crystal	symmetry	method	result
Ga4As3P	P-43m	r2SCAN	K0 76 GPa
Co5Pt2	C2/m	r2SCAN	highest magnetic moment on any atom 2.07 μ_B; saturation magnetization 1.40 T; absolute spin polarisation at the Fermi level 66 %; magnetic energy difference ΔE = E_other − EFM (lowest-energy other order) 88 meV per magnetic atom
Y2NiGaSi5	Amm2	r2SCAN	volume 18.0 Å³ per atom
Co2Ir intermetallic	#194	r2SCAN	highest magnetic moment on any atom 2.06 μ_B; saturation magnetization 1.37 T; absolute spin polarisation at the Fermi level 41 %; magnetic energy difference ΔE = E_other − EFM (lowest-energy other order) 13 meV per magnetic atom